crystal	symmetry	case	theory	remark	result
CuAlGaS3Br	Cm	[001], [010] shear strain component = +4.5%	DFT-r2SCAN	-	E_strain 3.811 meV per atom; stress in shear 1.254 GPa
Li3Cl2At	Imm2	+2.4% biaxial strain parallel to (001)	AM05	-	E_strain 1.320 meV per atom; half-trace of the in-plane stress tensor (compression negative) 0.327 GPa
ZrAuGa	F-43m	uniaxial strain ∥ [001]: -0.75%	r²SCAN+rVV10	-	E_strain 0.382 meV per atom; stress along the uniaxial loading direction (positive for tension) -0.795 GPa
GaAlAsSb	R3m	ε_biax = -3% in the (0001) plane, all other strains zero	PET-OMat-S (machine-learned potential)	-	E_strain 20.63 meV per atom; half-trace of the in-plane stress tensor (compression negative) -4.312 GPa
TaPtAl	F-43m	-3.6% uniaxial strain along [110], other dimensions held	DFT-PBEsol	-	E_strain 24.33 meV per atom; stress along the uniaxial loading direction (positive for tension) -11.90 GPa
SnGe5N8	F-43m	-0.8% biaxial strain parallel to (001)	BEEF-vdW	-	E_strain 1.406 meV per atom; half-trace of the in-plane stress tensor (compression negative) -2.443 GPa
GaBNP	P3m1	ε_biax = -4.5% in the (10-10) plane, all other strains zero	DFT-r2SCAN	-	E_strain 77.57 meV per atom; half-trace of the in-plane stress tensor (compression negative) -25.55 GPa
Ga3AlP2As2	R3m	+3% biaxial strain parallel to (11-20)	DFT-r2SCAN	-	E_strain 20.54 meV per atom; half-trace of the in-plane stress tensor (compression negative) 4.894 GPa
RbSrCO3F	P-6m2	+1% biaxial strain parallel to (10-10)	PET-OMAD-S (machine-learned potential)	-	E_strain 0.898 meV per atom; half-trace of the in-plane stress tensor (compression negative) 0.883 GPa
Hf2S	P63/mmc	+2.4% uniaxial strain along [11-20], other dimensions held	SevenNet-l3i5 (machine-learned potential)	-	E_strain 6.709 meV per atom; stress along the uniaxial loading direction (positive for tension) 4.519 GPa
silver plumbite	C2/c	-1.2% biaxial strain parallel to (010)	DFT-PBEsol	-	E_strain 1.371 meV per atom; half-trace of the in-plane stress tensor (compression negative) -1.078 GPa
ZrPtGe	F-43m	-1.5% biaxial strain in the (001) plane	DFT-PBEsol	-	E_strain 6.016 meV per atom; half-trace of the in-plane stress tensor (compression negative) -3.181 GPa
InGaAl2O6	R-3	uniaxial strain ∥ [0001]: +1%	DFT-PBEsol	-	E_strain 0.828 meV per atom; stress along the uniaxial loading direction (positive for tension) 2.505 GPa
CsSbCl6	R-3	+2.4% biaxial strain in the (0001) plane	DFT-r2SCAN	-	E_strain 1.908 meV per atom; half-trace of the in-plane stress tensor (compression negative) 0.374 GPa
In2AlGaAs2Sb2	Pm	+3% biaxial strain parallel to (001)	PET-OMAD-S (machine-learned potential)	-	E_strain 15.17 meV per atom; half-trace of the in-plane stress tensor (compression negative) 2.778 GPa
BaSr3O4	Pm-3m	+1% biaxial strain parallel to (001)	DFT-PBEsol	-	E_strain 1.830 meV per atom; half-trace of the in-plane stress tensor (compression negative) 1.754 GPa
LuBrI2	P21/m	+1.5% biaxial strain in the (010) plane	r²SCAN+D3(BJ)	-	E_strain 0.979 meV per atom; half-trace of the in-plane stress tensor (compression negative) 0.267 GPa
hafnium tungstate	P-3m1	+1.6% biaxial strain parallel to (0001)	optB88-vdW	doubtful: it relaxed to a cell whose proportions differ from the given one's by over 8%	E_strain 1.391 meV per atom; half-trace of the in-plane stress tensor (compression negative) 0.916 GPa
Pd	Fm-3m	+1.5% biaxial strain in the (111) plane	PET-MAD-S 1.6 (machine-learned potential)	-	E_strain 4.752 meV per atom; half-trace of the in-plane stress tensor (compression negative) 3.456 GPa
Y6C3Se2S	C2/m	+1% biaxial strain in the (001) plane	r²SCAN+D3(BJ)-ATM	-	E_strain 2.821 meV per atom; half-trace of the in-plane stress tensor (compression negative) 2.282 GPa
Ag2SnPbBr6	Cm	ε_biax = +2% in the (001) plane, all other strains zero	DFT-PBEsol	-	E_strain 2.826 meV per atom; half-trace of the in-plane stress tensor (compression negative) 0.589 GPa
titanium monofluoride	R-3m	ε_biax = +2% in the (0001) plane, all other strains zero	HSE06+D3(BJ)	-	E_strain 10.16 meV per atom; half-trace of the in-plane stress tensor (compression negative) 6.298 GPa
L12 FePd3	-	+3% biaxial strain parallel to (110)	SevenNet-l3i5 (machine-learned potential)	-	E_strain 25.01 meV per atom; half-trace of the in-plane stress tensor (compression negative) 9.026 GPa
Ag2HgGeS2Te2	C2	-4.5% strain along [010], no Poisson relaxation	DFT-r2SCAN	-	E_strain 9.335 meV per atom; stress along the uniaxial loading direction (positive for tension) -2.460 GPa